Calculated properties

Task: estimate the r2SCAN+rVV10 result for the etch step (*Ge)(*Si)(*SiH)Ge(OH) + H2O(g) + H2O(g) → (*Ge)(*SiH)Ge(OH)2 + *SiH + H2O(g) (H2O breaking the Ge-Si back bond, with a second H2O as the proton's relay) on H-terminated Si0.5Ge0.5(100)-(2×1) with one H per dimer atom (Ge centre, starting bond lengths Ge–O 1.81 Å, Ge–Si 2.40 Å, Ge–Si 2.48 Å, Ge–Ge 2.45 Å, 2.40 Å bond cleaved, surface area per cell 1.22 nm²) (remark: one random arrangement of the alloy).
Answer: Ge-O distance at the transition state (a bond that the reaction forms) 1.87 Å, O-H distance at the transition state (a bond that the reaction forms) 1.05 Å, Si-H distance at the transition state (a bond that the reaction forms) 1.80 Å, O···H distance in the TS, shorter of the two bonds that break 1.23 Å, O···H distance in the TS, longer of the two bonds that break 1.42 Å and scissile Ge–Si bond length in the transition structure 3.30 Å

Q: What does r2SCAN+rVV10 give for the etch step (*Ge)3GeF + H2O(g) + H2O(g) → (*Ge)3Ge(OH) + HF(g) + H2O(g) (H2O replacing F, with a second H2O as the proton's relay) on Ge(111), with one F on each top Ge atom (1.25 nm² cell)?
A: The germanium-oxygen distance in the transition-state geometry, for the bond that forms is 1.83 Å, the oxygen-hydrogen distance in the transition-state geometry, for the bond that forms is 1.02 Å, the fluorine-hydrogen distance in the transition-state geometry, for the bond that forms is 1.32 Å, the r‡(O-H), shorter of two cleaved bonds is 1.08 Å, the r‡(O-H), longer of two cleaved bonds is 1.59 Å and the Ge-F separation at the saddle point (bond broken in the reaction) is 2.17 Å.